At the r2SCAN+rVV10 level, P4/nmm PrSF(001) on I41/amd BaCu2O2(001) shows an interfacial work of separation of 1.22 J/m2, a shortest interatomic distance across the interface of 2.17 angstrom and an interfacial dipole energy of 2.63 eV.
At the r2SCAN+rVV10 level, PbS(100) on top of BP(110) shows an interfacial work of separation of 0.59 J/m2, a shortest interatomic distance across the interface of 1.94 angstrom and an interfacial dipole energy of -1.04 eV.
According to r2SCAN+rVV10, Fm-3m Ar(100) on Pnna GeAsSe(001) has an interfacial work of separation of 0.14 J/m2, a shortest interatomic distance across the interface of 3.83 angstrom and an interfacial dipole energy of -0.09 eV.
According to r2SCAN+rVV10, CaF$_2$(110) on top of LaTaO$_4$(100) has an interfacial work of separation of 1.73 J/m2, a shortest interatomic distance across the interface of 2.29 angstrom and an interfacial dipole energy of -0.75 eV.
At the r2SCAN+rVV10 level, NaO(0001) on top of MgMoN$_2$(10-10) shows an interfacial work of separation of 2.08 J/m2, a shortest interatomic distance across the interface of 2.02 angstrom and an interfacial dipole energy of 0.14 eV.
According to r2SCAN+rVV10, CoPt(001) on top of TiO$_2$(112) [I4$_1$/amd] (remark: this method failed a lab check: work of separation) has an interfacial work of separation of 1.59 J/m2.
At the r2SCAN+rVV10 level, Er(0001) on top of SrMg$_2$N$_2$(0001) (remark: this method failed a lab check: work of separation) shows an interfacial work of separation of 1.57 J/m2.
At the r2SCAN+rVV10 level, YAlO$_3$(001) on top of Dy$_2$O$_3$(110) shows an interfacial work of separation of 2.17 J/m2, a shortest interatomic distance across the interface of 2.16 angstrom and an interfacial dipole energy of 2.04 eV.